Within r2SCAN+rVV10 with HSE06 band edges, Pm-3m BaNbO3(100) on P-3m1 CaZn2P2(0001) (remark: this method failed a lab check: a barrier's change between two metals on one substrate) is found to have an electron barrier height of 0.43 eV and a hole barrier height of 1.07 eV.
Experimentally, Ag on ZnO has a Schottky barrier for electrons of 0.97 eV ((000-1) face, chemically cleaned, air-exposed, highest value, C-V). Within r2SCAN with HSE06 band edges, the Ag/ZnO(000-1) interface (remark: this method failed its lab check) is found to have an electron barrier height of 1.22 eV and a hole barrier height of 1.28 eV.
Within r2SCAN with HSE06 band edges, HfPd3 on c-BN(001) (remark: this method failed its lab check) is found to have an electron barrier height of 3.56 eV and a hole barrier height of 2.22 eV.
the tetragonal SrGa4(112)/hexagonal GdInO3(10-10) interface was studied in r2SCAN+rVV10 with HSE06 band edges (remark: this method failed a lab check: a barrier's change between two metals on one substrate; 4f levels left out), where its electron barrier height equals 0.33 eV and its hole barrier height equals 3.21 eV.
Within r2SCAN with HSE06 band edges, the GdSi/Si(110) interface (remark: this method failed its lab check; 4f levels left out) is found to have an electron barrier height of 0.47 eV and a hole barrier height of 0.65 eV.
the ZrAs/SiGe(110) interface was studied in r2SCAN with HSE06 band edges (remark: this method failed its lab check), where its electron barrier height equals 0.52 eV and its hole barrier height equals 0.51 eV.
ZnTiO3(0001) covered by CuAu(101) was studied in r2SCAN+rVV10 with HSE06 band edges, where its electron barrier height equals 1.98 eV.
Within r2SCAN+rVV10 with HSE06 band edges, AgMg(110) on C(110) (diamond structure) is found to have an electron barrier height of 4.05 eV.